Computed values

According to transition-state theory on rev-vdW-DF2//r2SCAN+rVV10, the reaction HfCl4 → HfCl3* + Cl* at a full inhibitor layer of benzotriazole (bound by benzotriazole + OH* → C6H4N3* + H2O; 4.2 per nm²), less one molecule per cell, on amorphous HfO2 surface bearing 6.7 OH groups per nm² (1.19 nm² cell, gas at 10 Pa) (remark: not checked against measurements; from a constrained structure, not a true saddle; one patch of a glass that a learned potential made; other bonds change too; the product can fall back, so it assumes a further step that takes 1 s; the top may be a constrained point on the way into the layer; with estimated vibrations) has a log10 of the net turnover frequency in s⁻¹ at 150 °C, neglecting competing reactions of -3.7, a log10 of the net turnover frequency in s⁻¹ at 250 °C, neglecting competing reactions of -5.6 and a log10 of the net turnover frequency in s⁻¹ at 350 °C, neglecting competing reactions of -6.8.